Calculated properties

- amorphous SiO₂ with 4.1 OH/nm², bis(tert-butylimido)bis(dimethylamido)molybdenum adsorbed on a full inhibitor layer of (dimethylamino)trimethylsilane (bound by SiMe3(NMe2) + H* → SiC3H9* + C2H7N; 2.8 per nm²), lateral cell area: 1.45 nm²: optB88-vdW//r2SCAN+rVV10 (remark: not checked against measurements; one patch of a glass that a learned potential made; the slab has a lower form) molecular adsorption energy (negative if bound) -1.01 eV